* molybdenum(IV) telluride in P6̄m2, 2D form, 3 layers: HSE06 (remark: doubtful) hole effective mass (harmonic mean over directions) 2.045 m_0
* SnCa₃Se₄ in Pm3̄m: vdW-DF3-opt2 (remark: doubtful: the gap is so narrow that the bands may be inverted) hole effective mass (harmonic mean over directions) 0.031 m_0
* ZnCu₂Br₄ in P4̄2m: r²SCAN hole effective mass (harmonic mean over directions) 1.245 m_0, G_VRH 11.20 GPa, VRH-averaged elastic modulus E 29.68 GPa, second-order elastic constant C11 36.57 GPa, second-order elastic constant C12 21.63 GPa, second-order elastic constant C13 25.20 GPa
* Fe₂Si₈As₃P₅ in P1: r²SCAN hole effective mass (harmonic mean over directions) 1.935 m_0, formation energy referenced to the P1 phases of FeSi₄P₄ and FeSi₄As₄ 10.42 meV per atom
* Sr2SI2 in C2/m: r2SCAN+D3(BJ) hole effective mass (harmonic mean over directions) 0.709 m_0
* SrSiV₂O₈ in P3̄: optB86b-vdW (remark: doubtful) hole effective mass (harmonic mean over directions) 1.813 m_0
* Mg2TiGeN4 in Pmn21: AM05 hole effective mass (harmonic mean over directions) 1.429 m_0
* InAl2As3 in Cc: r2SCAN+D4 hole effective mass (harmonic mean over directions) 0.223 m_0
* Sn₂CaSe₃ in C2/m: PBEsol (remark: doubtful: it relaxed to a cell whose proportions differ from the given one's by over 8%) hole effective mass (harmonic mean over directions) 0.119 m_0
* CdCu₂GeS₃Se in Cm: mBEEF hole effective mass (harmonic mean over directions) 0.410 m_0
* H3CdSI3 in P1, sheet, 1 layer: GAM hole effective mass (harmonic mean over directions) 1.228 m_0
* TiCsO₆I in C2: PBEsol (remark: doubtful) hole effective mass (harmonic mean over directions) 1.794 m_0
* Sc3InSi4O14 in R-3m: PBEsol hole effective mass (harmonic mean over directions) 1.254 m_0, G_VRH 142.5 GPa, VRH-averaged elastic modulus E 360.2 GPa, highest zone-center phonon frequency of the computed cell 852.8 1/cm, VRH Poisson's ratio 0.264, longitudinal sound velocity v_l (polycrystalline) 9.638 km/s
* AgCu₃Sc₄O₈ in Imm2: r²SCAN (remark: doubtful) hole effective mass (harmonic mean over directions) 5.329 m_0
* Nb₃TaN₄O₄ in Cm: mBJ (remark: doubtful) hole effective mass (harmonic mean over directions) 1.710 m_0
* Ba₂GeO₂S₂ in P2₁/m: r²SCAN (remark: doubtful) hole effective mass (harmonic mean over directions) 1.101 m_0
* zincblende cadmium(II) telluride in F4̄3m: BLYP hole effective mass (harmonic mean over directions) 0.095 m_0, highest zone-center phonon frequency of the computed cell 125.2 1/cm [lab value: hole mass 0.66 m_e (zincblende, 77 K)]
* tin(II) chloride in C2/m, 2D form, 2 layers: rVV10 (remark: doubtful) hole effective mass (harmonic mean over directions) 1.705 m_0
* arsenic(III) selenide in P3̄m1, 2D form, 3 layers: r2SCAN+D3(BJ) hole effective mass (harmonic mean over directions) 0.477 m_0
* SnZrSe₄ in Cmc2₁, 2D form, 1 layer: rVV10 hole effective mass (harmonic mean over directions) 0.458 m_0
* Al₂Se₅ in C2/m, 2D form, 1 layer: r²SCAN hole effective mass (harmonic mean over directions) 1.448 m_0
* GaSi2GeC3N in Pm: rev-vdW-DF2 hole effective mass (harmonic mean over directions) 0.571 m_0
* SiP in R3m, sheet, 2 layers: HSE06+D3 (remark: doubtful: two programs disagree under rVV10) hole effective mass (harmonic mean over directions) 3.666 m_0
* HfTeSe₄ in P2/m: LDA (remark: doubtful) hole effective mass (harmonic mean over directions) 0.238 m_0
* NbTaZnN₄ in Imma: r²SCAN hole effective mass (harmonic mean over directions) 0.275 m_0
* Bi₂Sb₂S₂TeSe₃ in Cm: SCAN hole effective mass (harmonic mean over directions) 0.489 m_0
* CuBaO₄ in P1̄: PBEsol+U (remark: doubtful) hole effective mass (harmonic mean over directions) 2.487 m_0
* Ir₃CoTi₄As₄ in P4̄3m: r2SCAN+rVV10 hole effective mass (harmonic mean over directions) 0.491 m_0
* Sn₅CdTe₅S in Cm: BEEF-vdW (remark: doubtful: the gap is so narrow that the bands may be inverted) hole effective mass (harmonic mean over directions) 0.154 m_0
* ReVW₂Te₈ in Imm2: r2SCAN+rVV10 hole effective mass (harmonic mean over directions) 1.537 m_0
* Sr8SnPbO12 in R-3: MS2 (remark: doubtful) hole effective mass (harmonic mean over directions) 2.564 m_0
* SrBa₂B₂O₆ in C2/m: PBEsol (remark: doubtful) hole effective mass (harmonic mean over directions) 1.771 m_0